At the revPBE level, FeSi-type CrSi shows a spin moment per Cr atom of 0.54 μ_B.